First-principles data

With RPBE//r2SCAN+rVV10, we obtain for the etch step *AsH + HCl(g) → Cl (on 2 Ga) + *AsH-H (HCl splitting its H-Cl bond) on GaAs(100)-(2×2), ending in As dimers with one H each (1.28 nm² cell) (remark: not checked against measurements) an E_a from the adsorbed state of 0.90 eV, an energy of the transition state relative to the isolated reactants of 0.97 eV, a reverse reaction barrier of 1.34 eV and an overall barrier height, max(E_j − E_i) for state j after state i of 0.97 eV. With r2SCAN+rVV10, we obtain for (cyclopentadienyl)tris(dimethylamido)hafnium adsorbed on a full inhibitor layer of (dimethylamino)trimethylsilane (bound by SiMe3(NMe2) + H* → SiC3H9* + C2H7N; 2.5 per nm²), less one molecule per cell, on amorphous HfO2 with 6.7×10¹⁴ OH/cm² (1.19 nm² cell) (remark: not checked against measurements; one patch of a glass that a learned potential made) an adsorption energy for molecular (undissociated) adsorption, negative if favourable of -1.13 eV. With RPBE//rev-vdW-DF2, we obtain for SiBrCl3 adsorbed on Si-terminated ZrSi2(021) (axes c < a < b) (remark: the same calculation in rev-vdW-DF2 missed its lab check) a ΔE_ads (negative for stable adsorption) of 0.25 eV and a formation energy relative to HCl(g), SiH4(g), HBr(g) and H2(g) of -2.46 eV. Calculations on the reaction MoF6 → MoF5* + F* (dissociative adsorption) on pristine α-Al2O3(0001) (1.37 nm² cell) with HSE06-D3(BJ)//r2SCAN+rVV10 (remark: not checked against measurements; the path was followed in a higher electronic state; the surface has already gained unpaired spins) yield an E_ads before reaction (negative = bound) of -1.42 eV.